Computed values

HfTi$_2$NbN$_4$ (P4mm, tetragonal), titanium-site tin (site 1 of 2), 1 of 8 replaced
functional: rev-vdW-DF2
remark: doubtful: it includes the strain energy of another functional's geometry
substitution energy E$_{sub}$: 7.4 eV

TaRhCo$_4$ (F-43m, cubic), tantalum-site scandium, 1 of 4 replaced
functional: r2SCAN
substitution energy E$_{sub}$: -0.4 eV

Zr10Si7 (P-31m), Ga substituting for Si (6-fold site), 1 in 21
functional: PBEsol
substitution energy E$_{sub}$: 1.0 eV

Y12Ni6Sn (Im-3), Pt substituting for Ni, 1 in 12
functional: r2SCAN+rVV10
substitution energy E$_{sub}$: -1.8 eV

ilmenite-type ZnGeO3 (R-3), Cr substituting for Ge, 1 in 8
functional: mBEEF
remark: doubtful: it includes the strain energy of another functional's geometry
substitution energy E$_{sub}$: -0.1 eV

Cs$_3$YF$_6$ (P-1, triclinic), fluorine-site selenium (site 1 of 3), 1 of 18 replaced
functional: PBEsol
substitution energy E$_{sub}$: 5.3 eV

kesterite Cu2ZnSnSe4 (I-4), Te substituting for Cu (site 1 of 2), 1 in 8
functional: r2SCAN+D3(BJ)+SOC
remark: doubtful: it includes the strain energy of another functional's geometry
substitution energy E$_{sub}$: 2.4 eV

MnC4N6 (P42/mnm), O substituting for N (next to 1 C), 1 in 24
functional: r2SCAN
remark: not the ground state; doubtful: the cell isn't fully relaxed
substitution energy E$_{sub}$: -1.0 eV

Rb$_3$NaW$_2$O$_8$ (P-3m1, trigonal), oxygen-site arsenic (2-fold site), 1 of 16 replaced
functional: r2SCAN+D3(BJ)-ATM
remark: doubtful: it includes the strain energy of another functional's geometry
substitution energy E$_{sub}$: 5.6 eV

Cd$_8$Se$_3$Te$_5$ (Cm, monoclinic), cadmium-site manganese (site 5 of 5), 1 of 16 replaced
functional: r2SCAN
substitution energy E$_{sub}$: -0.1 eV

GaSiTe4 (I-4), Br substituting for Te, 1 in 20
functional: HSE06
remark: doubtful: it includes the strain energy of another functional's geometry
substitution energy E$_{sub}$: -1.2 eV

W$_4$STe$_7$ (P3m1, trigonal), tellurium-site iodine (site 1 of 7), 1 of 28 replaced
functional: r2SCAN+rVV10
remark: doubtful
substitution energy E$_{sub}$: 0.8 eV